Simulation summary

formula, case, theory, DOS within ~0.2 eV of E_F [states/eV per atom]
Cu3Au-type Cu₃Pt, +2% (110) biaxial strain, DFT (LDA), 0.448